a-GaZnO (Ga:Zn = 1:5), O atom (bonded to 1 Ga and 3 Zn; 3.66 Å from the defect) at interstitial H (charge -1; as a hydroxyl; nearest metals Zn at 2.5 Å, Zn at 2.5 Å, Zn at 2.6 Å, Zn at 2.6 Å and Zn at 2.9 Å)
functional: LAK on r2SCAN geometries
remark: such values missed their lab check; a learned potential made the glass; it may ionize in a larger cell; metals trap two of the electrons, and in HSE06 such forms are almost never as stable as charge +1; includes a lasting rearrangement of the glass
C_Q(¹⁷O): -2.21 MHz

amorphous In-Ga oxide (In:Ga = 1:2), O atom (bonded to 1 In and 2 Ga; 3.44 Å from the defect) at an O vacancy holding one H (charge -1; as H on metal; the missing O was bonded to 2 In and 1 Ga; nearest metals In at 1.6 Å, Ga at 1.8 Å, In at 2.5 Å, Ga at 3.1 Å and Ga at 3.3 Å)
functional: DFT (r2SCAN)
remark: such values missed their lab check; a learned potential made the glass; metals trap two of the electrons, and in HSE06 such forms are almost never as stable as charge +1
C_Q(¹⁷O): 5.46 MHz
quadrupolar asymmetry: 0.75

amorphous In-Zn oxide (In:Zn = 2:1), O atom (neighbours Zn at 1.99 Å (which has 4 O), In at 2.09 Å (6 O), In at 2.11 Å (4 O), In at 2.22 Å (6 O); 3.51 Å from the defect) at an O vacancy (charge 0; the missing O was bonded to 3 In; nearest metals In at 1.7 Å, In at 2.1 Å, In at 3.4 Å, In at 3.6 Å and In at 3.8 Å)
functional: DFT (r2SCAN)
remark: such values missed their lab check; a learned potential made the glass; it may ionize in a larger cell
C_Q(¹⁷O): 3.14 MHz
quadrupolar asymmetry: 0.72

a-InZnO (In:Zn = 1:2), O atom (bonded to 2 In and 2 Zn; 3.92 Å from the defect) at interstitial H (charge +1; as a hydroxyl; nearest metals Zn at 2.2 Å, Zn at 2.5 Å, In at 2.6 Å, In at 2.6 Å and In at 2.8 Å)
functional: HSE06 on r2SCAN geometries
remark: such values missed their lab check; a learned potential made the glass
C_Q(¹⁷O): 2.17 MHz

amorphous indium gallium zinc oxide with an atomic ratio of In:Ga:Zn = 3:2:1, O atom (bonded to 2 In and 1 Ga; 3.97 Å from the defect) at interstitial H (charge -1; as H on metal; nearest metals In at 1.9 Å, In at 1.9 Å, Zn at 2.3 Å, In at 2.7 Å and Ga at 3.3 Å)
functional: DFT (r2SCAN)
remark: such values missed their lab check; a learned potential made the glass; usually not the lowest form at this charge
C_Q(¹⁷O): 5.97 MHz
quadrupolar asymmetry: 0.34

amorphous indium gallium zinc oxide with an atomic ratio of In:Ga:Zn = 3:1:1, O atom (bonded to 3 In and 1 Zn at 2.00 to 2.33 Å), quenched structure 7, no defects
functional: HSE06 on r2SCAN geometries
remark: such values missed their lab check; a learned potential made the glass
C_Q(¹⁷O): 1.19 MHz

a-InGaO (In:Ga = 3:1), O atom (bonded to 2 In and 1 Ga; 3.70 Å from the defect) at interstitial H (charge -1; as a hydroxyl; nearest metals Ga at 2.4 Å, In at 2.6 Å, In at 2.7 Å, In at 2.8 Å and In at 2.9 Å)
functional: HSE06 on r2SCAN geometries
remark: such values missed their lab check; a learned potential made the glass; metals trap two of the electrons, and in HSE06 such forms are almost never as stable as charge +1; includes a lasting rearrangement of the glass
C_Q(¹⁷O): 5.13 MHz

a-InZnO (In:Zn = 5:1), O atom (bonded to 4 In at 2.16 to 2.45 Å), quenched structure 3, no defects
functional: HSE06 on r2SCAN geometries
remark: such values missed their lab check; a learned potential made the glass
C_Q(¹⁷O): 3.61 MHz

glassy Ga$_{2}$O$_{3}$, O atom (bonded to 3 Ga at 1.86 to 2.13 Å), quenched structure 7, no defects
functional: DFT (r2SCAN)
remark: such values missed their lab check; a learned potential made the glass
C_Q(¹⁷O): 4.99 MHz
quadrupolar asymmetry: 0.55

a-InGaO (In:Ga = 1:1), O atom (bonded to 2 In and 1 Ga at 1.85 to 2.09 Å), quenched structure 5, no defects
functional: HSE06 on r2SCAN geometries
remark: such values missed their lab check; a learned potential made the glass
C_Q(¹⁷O): 6.18 MHz

a-GaZnO (Ga:Zn = 1:1), O atom (bonded to 2 Ga and 1 Zn; 3.20 Å from the defect) at interstitial H (charge -1; as a hydroxyl; nearest metals Zn at 2.3 Å, Zn at 2.4 Å, Ga at 2.6 Å, Zn at 2.9 Å and Ga at 2.9 Å)
functional: DFT (r2SCAN)
remark: such values missed their lab check; a learned potential made the glass; metals trap two of the electrons; includes a lasting rearrangement of the glass
C_Q(¹⁷O): 2.83 MHz
quadrupolar asymmetry: 0.41

low-density a-InGaZnO$_{4}$ (ρ = 4.75 g/cm³), O atom (bonded to 1 In, 1 Ga and 1 Zn; to 2 In, 1 Ga and 1 Zn without the defect; 2.24 Å from the defect) at an O vacancy (charge +2; the missing O was bonded to 1 In, 1 Ga and 2 Zn; nearest metals Zn at 1.9 Å, Ga at 2.2 Å, In at 2.6 Å, Zn at 2.7 Å and Zn at 3.0 Å)
functional: DFT (r2SCAN)
remark: such values missed their lab check; a learned potential made the glass; includes a lasting rearrangement of the glass
C_Q(¹⁷O): 5.18 MHz
quadrupolar asymmetry: 0.26